Simulation summary

At the DFT (PBEsol) level, InNaO (P4/mmm) (+1.5% equibiaxial strain in (110)) shows a strain normal to the (110) plane of -0.879 %. At the DFT (PBE) level, Co2PtPd (P4mm) (-1.2% biaxial strain in the (110) plane) shows a strain normal to the (110) plane of 1.300 %. According to DFT (PBEsol), BaAg₂O₂ (I4₁/amd) (-0.5% equibiaxial strain in (110)) has a strain normal to the (110) plane of 0.731 %. At the DFT-LDA level, Mg₂CdHg₂Te₅ (I4̄m2) (-3% equibiaxial strain in (110)) shows a strain normal to the (110) plane of 4.002 %. According to DFT (PBEsol), Pt₂Si (I4/mmm) (+2.4% equibiaxial strain in (110)) has a strain normal to the (110) plane of -1.307 %. According to DFT (PBE), GaSc₄Al₂N₇ (I4mm) (+1.5% equibiaxial strain in (110)) has a strain normal to the (110) plane of -0.993 %. According to DFT (PBEsol), ScNbSn4 (I422) (+1.5% biaxial strain in the (110) plane) has a strain normal to the (110) plane of -0.996 %. According to DFT (r2SCAN), TaMoN (P4/nmm) (-0.75% equibiaxial strain in (110)) has a strain normal to the (110) plane of 0.409 %. According to DFT (r2SCAN), Cs₃TaO₈ (I4̄2m) (+3% equibiaxial strain in (110)) has a strain normal to the (110) plane of -2.540 %. At the DFT (PBE) level, beta-SrSi₂ (+1.5% equibiaxial strain in (110)) shows a strain normal to the (110) plane of -0.701 %. According to DFT (PBEsol), α-cristobalite GeO2 (P41212) (-1.6% biaxial strain in the (110) plane) has a strain normal to the (110) plane of 0.936 %. According to DFT (PBEsol), tetragonal Mo₅Si₃ (I4/mcm) (+4.5% equibiaxial strain in (110)) has a strain normal to the (110) plane of -3.002 %. At the DFT (r2SCAN) level, Y2O3 (P-421c) (+2.4% biaxial strain in the (110) plane) shows a strain normal to the (110) plane of -1.781 %. At the DFT (PBE) level, Zn₂SSe (P4̄m2) (+1.5% equibiaxial strain in (110)) shows a strain normal to the (110) plane of -1.694 %. At the DFT (PBEsol) level, BaPbHf2O6 (P4/mmm) (+2.25% biaxial strain in the (110) plane) shows a strain normal to the (110) plane of -1.604 %. At the DFT (PBE) level, EuPd₂Ge₂ (P4/nmm) (+0.75% equibiaxial strain in (110)) shows a strain normal to the (110) plane of -0.953 %.